Simulation summary

When CsH2PO4 (CDP) [Fdd2] is calculated with HSE06, the lattice parameter a is 10.94 Å, the lattice parameter b is 11.39 Å, the unit-cell edge length c is 7.754 Å, the crystallographic density Dx is 3.163 g/cc, the average distance from each atom to its closest neighbor is 1.465 Å and the avg. distance from P to its 4 NNs is 1.541 Å. In experiments on CsH2PO4 (P21/m), the density is 3.304 g/cm³ (298 K).
We ran PBEsol on a Na-for-Sr substitution in cubic perovskite strontium ferrate(IV) (site fraction 1/7) and found that its lattice parameter a is 3.769 Å, its mean dopant-site bond length (CN = 12) is 2.684 Å and its change in cell volume per atom is -1.120 %.
When Mg substituting for Zn in SrCa2Zn2 [P4/mbm] (1 in 12) is calculated with r²SCAN, the lattice parameter a is 8.259 Å, the unit-cell edge length c is 4.541 Å, the average distance from the dopant site to its nearest neighbor is 2.748 Å and the change in cell volume per atom is 1.723 %.
When a Sc-for-Ru substitution in B2 RuTi [Pm-3m] (x_Sc = 25%) is calculated with r²SCAN, the lattice parameter a is 3.131 Å, the mean dopant-site bond length (CN = 8) is 2.712 Å and the change in cell volume per atom is 6.497 %.
When a Sc-for-Ti substitution in Cr4TaTi [F-43m] (site fraction 1/4) is calculated with r²SCAN, the lattice parameter a is 6.881 Å, the mean dopant-site bond length (CN = 16) is 2.900 Å and the change in cell volume per atom is 1.091 %.
When a Sb-for-P substitution (site 1 of 2) in hexagonal zirconium monophosphide (site fraction 1/16) is calculated with r²SCAN, the lattice parameter a is 3.743 Å, the unit-cell edge length c is 12.61 Å, the mean dopant-site bond length (CN = 6) is 2.784 Å and the change in cell volume per atom is 2.277 %.
We ran r²SCAN on a vanadium-for-W substitution in WZr3N6 [Cmc21] (site fraction 1/4) and found that its lattice parameter a is 8.614 Å, its lattice parameter b is 10.87 Å, its unit-cell edge length c is 5.281 Å, its mean dopant-site bond length (CN = 4) is 1.803 Å and its change in cell volume per atom is -1.094 %.
We ran r²SCAN on a Hf-for-Nb substitution in Al2NbTi3C2 [P3m1] (site fraction 1/4) and found that its lattice parameter a is 3.075 Å, its unit-cell edge length c is 13.82 Å, its mean dopant-site bond length (CN = 3) is 2.243 Å and its change in cell volume per atom is 0.930 %.
We ran r²SCAN on Cu2HgSiSe2Te2 [Fmm2] and found that its lattice parameter a is 8.436 Å, its lattice parameter b is 8.490 Å, its unit-cell edge length c is 11.29 Å, its crystallographic density Dx is 6.314 g/cc, its average distance from each atom to its closest neighbor is 2.460 Å and its shortest interatomic contact is 2.317 Å.
We ran r²SCAN on a Hg-for-Al substitution in AlZnMg6 [P-6m2] (site fraction 1/6) and found that its lattice parameter a is 6.145 Å, its unit-cell edge length c is 4.921 Å, its mean dopant-site bond length (CN = 12) is 3.052 Å and its change in cell volume per atom is -0.048 %.
We ran r²SCAN on a S-for-Se substitution (next to 4 Mo) in Chevrel-phase Mo6NaSe8 (site fraction 1/16) and found that its lattice parameter a is 9.676 Å, its unit-cell edge length c is 11.70 Å, its mean dopant-site bond length (CN = 4) is 2.510 Å and its change in cell volume per atom is -0.315 %.
When a Sb-for-S substitution in ZnHg2STe2 [I-4m2] (site fraction 1/5) is calculated with r²SCAN, the lattice parameter a is 4.397 Å, the unit-cell edge length c is 18.81 Å, the mean dopant-site bond length (CN = 4) is 2.719 Å and the change in cell volume per atom is 1.546 %.
We ran r²SCAN on an Al-for-Zn substitution in Zn2PtCo [P4/mmm] (site fraction 1/16) and found that its lattice parameter a is 3.848 Å, its unit-cell edge length c is 3.598 Å, its mean dopant-site bond length (CN = 12) is 2.659 Å and its change in cell volume per atom is 0.035 %.
When a Re-for-Ta substitution in trirutile-type magnesium tantalate (site fraction 1/8) is calculated with r²SCAN, the lattice parameter a is 4.712 Å, the unit-cell edge length c is 9.196 Å, the mean dopant-site bond length (CN = 6) is 1.969 Å and the change in cell volume per atom is -0.481 %.
We ran HSE06 on BiLiBaTe3 [P21/m] and found that its lattice parameter a is 9.450 Å, its lattice parameter b is 4.566 Å, its unit-cell edge length c is 9.972 Å, its crystallographic density Dx is 5.874 g/cc, its average distance from each atom to its closest neighbor is 3.010 Å and its conventional unit-cell parameter β is 104.7 °.
When a Ru-for-Zr substitution (6-fold site) in hexagonal zirconium monoxide (site fraction 1/18) is calculated with r²SCAN, the lattice parameter a is 5.310 Å, the unit-cell edge length c is 3.169 Å, the mean dopant-site bond length (CN = 6) is 2.337 Å and the change in cell volume per atom is 0.047 %.
When CrAuTe2 [R-3m] is calculated with r²SCAN, the lattice parameter a is 4.048 Å, the unit-cell edge length c is 24.02 Å, the crystallographic density Dx is 7.367 g/cc, the average distance from each atom to its closest neighbor is 2.616 Å and the shortest interatomic contact is 2.575 Å.
When V substituting for Mo in TaNbMoCr [F-43m] (1 in 8) is calculated with r²SCAN, the lattice parameter a is 6.303 Å, the mean dopant-site bond length (CN = 8) is 2.723 Å and the change in cell volume per atom is -0.451 %.
When an O-for-Cl substitution (6-fold site) in ordered TlCl0.6Br0.4 [C2/m] (x_O = 16.7%) is calculated with r²SCAN, the lattice parameter a is 16.33 Å, the lattice parameter b is 4.380 Å, the unit-cell edge length c is 11.54 Å, the mean dopant-site bond length (CN = 6) is 2.836 Å and the change in cell volume per atom is -4.853 %.
We ran r2SCAN+rVV10 on SnTe (tin(II) telluride) [Pnma] and found that its lattice parameter a is 12.23 Å, its lattice parameter b is 4.420 Å and its unit-cell edge length c is 4.769 Å.
We ran PBEsol on IrNdSi3 [I4mm] and found that its lattice parameter a is 4.184 Å and its unit-cell edge length c is 9.805 Å.
When a P-for-N substitution (next to 3 Mo and 2 Zr) in MoZrN2 [P-6m2] (site fraction 1/16) is calculated with r²SCAN, the lattice parameter a is 3.666 Å, the unit-cell edge length c is 4.546 Å, the mean dopant-site bond length (CN = 5) is 2.377 Å and the change in cell volume per atom is 3.249 %.
We ran r²SCAN on a W-for-Re substitution in scheelite-type rubidium perrhenate (site fraction 1/8) and found that its lattice parameter a is 5.900 Å, its unit-cell edge length c is 12.96 Å, its mean dopant-site bond length (CN = 4) is 1.783 Å and its change in cell volume per atom is 0.111 %.
When a S-for-O substitution (2-fold site) in Rh2PtCdO6 [Cmmm] (site fraction 1/24) is calculated with r²SCAN, the lattice parameter a is 7.277 Å, the lattice parameter b is 10.32 Å, the unit-cell edge length c is 3.112 Å, the mean dopant-site bond length (CN = 2) is 2.175 Å and the change in cell volume per atom is 2.288 %.